{"compound": "Ca2 Co2 O5", "space_group": "P4/mmm, #123", "method": "PBEsol+DMFT", "remark": "not the ground state", "calculated E_gap [eV]": 0.00}
{"compound": "Al4 Rh1 Sc1 Sn1", "space_group": "P4/mmm, #123", "system": "under biaxial strain of +1% in the (100) plane, other dimensions fixed", "method": "r2SCAN+SOC", "calculated E_gap [eV]": 0.00}
{"compound": "C₆H₄BCl₃N₂Se", "space_group": "C2/m, #12", "method": "HSE06+D3(BJ)", "calculated E_gap [eV]": 2.48}
{"compound": "Co2 Ge1 Re1", "space_group": "Fm3̄m, #225", "method": "r2SCAN", "calculated E_gap [eV]": 0.00}
{"compound": "Ni1 O3 Sr1", "space_group": "P6₃mc, #186", "system": "-2.25% (112̄0) biaxial strain", "method": "SCAN0", "calculated E_gap [eV]": 4.09}
{"compound": "Hf1 S1 Se3 Sn1", "system": "atomically thin sheet", "method": "LDA", "calculated E_gap [eV]": 0.00}
{"compound": "PNO2F6", "space_group": "C2/m", "method": "r2SCAN+rVV10", "calculated E_gap [eV]": 3.92}
{"compound": "GaAl3BAs5", "space_group": "R3m", "system": "R3m order with 29% unlike pairs", "method": "HSE06", "calculated E_gap [eV]": 1.05}
{"compound": "C2 La3 Sn1", "space_group": "I4/mmm, #139", "method": "SOGGA11", "calculated E_gap [eV]": 0.00}
{"compound": "Mg3 S5 Se1 Zn3", "space_group": "P1, #1", "method": "PBEsol", "calculated E_gap [eV]": 2.51}
{"compound": "In2 O3", "space_group": "C2/m, #12", "system": "-3% (001) biaxial strain", "method": "HSE06", "calculated E_gap [eV]": 2.31, "observed": "unstrained In2 O3 (Ia-3): band gap 2.6 eV (298 K, indirect)"}
{"compound": "Nb2MnSe4", "space_group": "C2/m", "system": "spins alternating (110) planes", "method": "HSE06", "calculated E_gap [eV]": 0.00}
{"compound": "Sc2Si4O11", "space_group": "P-1", "system": "-0.8% uniaxial strain along [100]", "method": "HSE06+D3(BJ)", "calculated E_gap [eV]": 5.98}
{"compound": "Al1 Hf3 N2", "space_group": "Immm, #71", "method": "revTPSS", "calculated E_gap [eV]": 0.00}
{"compound": "F6 Mo1", "space_group": "P3̄1m, #162", "method": "r2SCAN+D3(BJ)", "calculated E_gap [eV]": 4.42}
{"compound": "Cu1 Sb3 Ta2", "space_group": "P4̄m2, #115", "method": "HSE12", "calculated E_gap [eV]": 0.00}